Simulation summary

At the PBE0-D3(BJ)//ωB97X-D3(BJ) level, the O-loss channel forming TiF⁻ in DEA to gaseous TiOF (remark: not checked against measurements) shows a 0 K thermochemical limit for the reaction of 5.75 eV.

According to r2SCAN-D4//ωB97X-D3(BJ), dissociative electron ionisation of isolated TiCl4(NH3) (products: TiCl4, NH3⁺, 2 e⁻) (remark: not checked against measurements) has a 0 K thermochemical limit for the reaction of 10.58 eV.

At the B2GP-PLYP-D3(BJ)//ωB97X-D3(BJ) level, the gas-phase dissociative electron attachment e⁻ + As(OEt)3 → As(OEt)2⁻ + OEt (remark: not checked against measurements; a structure keeps a stray imaginary mode) shows a 0 K thermochemical limit for the reaction of 2.42 eV.

According to ωB97M-V//ωB97X-D3(BJ), the gas-phase dissociative electron attachment e⁻ + Ta(NtBu)(NEtMe)3 → Ta(NEtMe)3⁻ + NtBu (remark: not checked against measurements; the double hybrid and the other functionals disagree) has a 0 K thermochemical limit for the reaction of 6.31 eV.